DFT (PBEsol) run on Ti3Zn4Al5 (Pmmm) finished: theoretical density = 5.06 g/cc, decomposition energy (negative if stable) = 1 meV per atom, DOS(E_F) = 0.35 per eV per atom
r2SCAN+rVV10 run on monoclinic potassium indium antimonide (KInSb4) (C2) finished: theoretical density = 4.94 g/cc, decomposition energy (negative if stable) = 42 meV per atom, cohesive energy (E_coh) = 2.71 eV/atom
r2SCANh run on orthorhombic hafnium zirconium oxide (HfZrO) (Cmmm) finished: theoretical density = 10.09 g/cc, decomposition energy (negative if stable) = 107 meV per atom
r2SCAN+rVV10 run on monoclinic cesium sodium antimonide (CsNaSb) (C2/m) finished: theoretical density = 3.75 g/cc, decomposition energy (negative if stable) = 77 meV per atom, cohesive energy (E_coh) = 2.08 eV/atom
r2SCAN meta-GGA run on tetragonal hafnium iron osmium oxide (Hf5FeOs2O) (P4/mmm) finished: theoretical density = 15.48 g/cc, decomposition energy (negative if stable) = 95 meV per atom, cohesive energy (E_coh) = 7.15 eV/atom, DOS(E_F) = 0.32 per eV per atom
r2SCAN meta-GGA run on calcium-intercalated graphite (C6Ca) finished: theoretical density = 2.57 g/cc, decomposition energy (negative if stable) = 37 meV per atom, cohesive energy (E_coh) = 6.89 eV/atom, DOS(E_F) = 0.20 per eV per atom
r2SCAN meta-GGA run on orthorhombic tantalum tungsten boride (TaWB2) (Amm2) finished: theoretical density = 14.91 g/cc, decomposition energy (negative if stable) = -7 meV per atom, cohesive energy (E_coh) = 7.72 eV/atom, DOS(E_F) = 0.33 per eV per atom
r2SCAN+D4 run on trigonal lithium silver telluride (Li2Ag4Te3) (P-3m1) finished: theoretical density = 6.37 g/cc, decomposition energy (negative if stable) = 35 meV per atom